Computed values

Compound & System & Theory & Remark & Result \\
\hline
SiMe3(NHSiMe3) adsorbed on aminated monoclinic HfO2(001), with 3.8 bridging NH2 and 3.8 bridging OH per nm² & undissociated, 0.95 molecules/nm² & ωB97M-V//r2SCAN+rVV10 & not checked against measurements; the surface is metastable, as it has a lower form & electronic adsorption energy ΔE$_{ads}$, exothermic negative -1.03 eV \\
HF adsorbed on the Co/Si-terminated CoSi$_2$(110) surface & - & RPBE//rev-vdW-DF2 & the same calculation in rev-vdW-DF2 missed its lab check & adsorbate binding energy (negative = attractive) -0.05 eV \\